Simulation summary

r2SCAN+rVV10 run on non-crystalline Ta₃N₅, reaction Ta-N + H2 → Ta-H + H-N of one molecule with one Ta-N bond, single site chosen for a low-energy TS and product: bond length 2.2 Å, Ta under attack bound to 6 N, departing N bound to 3 Ta with angles of 94° and 172° to that bond (remark: a learned potential made the glass; the attacked bond doesn't fully break) finished: zero-point energy (ZPE) contribution to the transition state energy, referenced to the isolated molecule and the empty glass = 0.12 eV
r2SCAN+rVV10 run on clean GaN(101̄0) with one Mg atom substituted at the nearest same-type surface site not bonded to the reaction site, reaction NH3(g) → NH2* + H* (dissociative adsorption; NH2 goes to the Ga atom and H to the N atom) at two bonded surface atoms (bare Ga and bare N), slab model with a 1.32 nm² lateral cell finished: ΔE_ZPE of the TS with respect to the separated reactants = -0.03 eV, zero-point vibrational contribution to the energy of reaction, with the separated reactants as the zero of energy and the product as the final state = 0.10 eV
r2SCAN+rVV10 run on non-crystalline As₂Se₃, reaction As-As + HF → As-F + H-As of one molecule with one As-As bond, at a single 2.55 Å bond chosen to give a low transition state, with the attacked As bonded to 2 Se and 1 As and the departing As bonded to 2 Se and 1 As at 101° and 103° to the bond (remark: a learned potential made the glass; other bonds change too; the highest of 3 saddles) finished: zero-point energy (ZPE) contribution to the transition state energy, referenced to the isolated molecule and the empty glass = -0.04 eV
r2SCAN+rVV10 run on bare Ti(0001) facet, reaction ZnEt2 → ZnEt* + Et* (dissociative adsorption), slab model with a 1.19 nm² lateral cell (remark: r2SCAN+rVV10's magnetism here may be an artefact) finished: ΔE_ZPE of the TS with respect to the separated reactants = -0.12 eV, zero-point vibrational contribution to the energy of reaction, with the separated reactants as the zero of energy and the product as the final state = -0.06 eV
r2SCAN+rVV10 run on amorphous GeO2, reaction Ge-O + CH3OH → Ge-OCH3 + H-O of one molecule with one Ge-O bond, at one 1.76 Å bond picked as typical, with the attacked Ge bonded to 4 O, and the leaving O to 2 Ge at an angle of 126° to the bond (remark: a learned potential made the glass; the attacked bond doesn't fully break) finished: zero-point energy (ZPE) contribution to the transition state energy, referenced to the isolated molecule and the empty glass = -0.03 eV, reaction-energy zero-point correction ΔZPE (free gas and pristine glass as reference) = 0.08 eV
r2SCAN+rVV10 run on a-Si₂N₂O with coverages of 1.7 nm⁻² for NH₂, 3.4 nm⁻² for OH and 3.4 nm⁻² for NH, etch step (*N)(*O)2Si(NH2) + HCl(g) → (*N)(*O)SiCl(NH2) + *OH (HCl breaking the Si-O back bond), at the silicon atom that originally has 1.63 and 1.64 Å Si-O bonds and 1.71 and 1.72 Å Si-N bonds, losing the 1.63 Å bond, 1.18 nm² per cell (remark: one patch of a glass that a learned potential made; one site of one small amorphous model; the saddle covers only a later part of the step; the surface is metastable, as it has a lower form) finished: ΔE_ZPE of the transition state vs. separated reactants = 0.15 eV
r2SCAN+rVV10 run on amorphous SiO2 of low density, reaction Si-O + HCl → Si-Cl + H-O of one molecule with one Si-O bond, at one 1.63 Å bond picked as typical, with the attacked Si bonded to 4 O, and the leaving O to 2 Si at an angle of 127° to the bond (remark: the glass is a bond-switching model; rough, as the saddle's unstable mode wasn't resolved) finished: zero-point energy (ZPE) contribution to the transition state energy, referenced to the isolated molecule and the empty glass = 0.12 eV
r2SCAN+rVV10 run on SiOCN glass (H atomic fraction 11%, model stoichiometry Si₄₀O₄₀N₁₈C₁₀H₁₄), reaction Si-N + HBr → Si-Br + H-N of one molecule with one Si-N bond, one site chosen for a low TS energy: bond length 1.69 Å, Si under attack bound to 2 O and 2 N, departing N bound to 1 H and 2 Si at 117° and 135° from the bond (remark: the glass is a bond-switching model; the highest of 2 saddles; the attacked bond doesn't fully break) finished: zero-point energy (ZPE) contribution to the transition state energy, referenced to the isolated molecule and the empty glass = 0.17 eV